Computed values

[r2SCAN] Rh4MgCa2As3 (P-4m2, tetragonal), phosphorus at the arsenic position (P_As) (4-fold site), 1 in every 12 substituted: ΔE_sub = -0.49 eV
[PBEsol] Pt2CoFe9 (P4/mmm, tetragonal): DOS within ~0.4 eV of E_F = 0.828 states/eV per atom, spin polarisation in the vicinity of the Fermi level = -38.83 %, highest spin moment of any atom = 2.819 Bohr magnetons
[PBEsol] PdBaP(11-20) surface (P-6m2, hexagonal), 4.2 Å thick: E_vac − E_F = 2.83 eV
[HSE06] ordered Mg0.75Hg0.25S (P-43m, cubic), sodium at the magnesium position (Na_Mg), 1 in every 12 substituted: ΔE_sub = 3.18 eV